Compound  Symmetry  System  Functional  Energy relative to the unstrained cell [meV/atom]  Mean in-plane stress, positive in tension [GPa]
trigonal ordered CdSe0.25Te0.75  P3m1  +2% isotropic strain within the (0001) plane  bond-order (force field)  5.927  1.436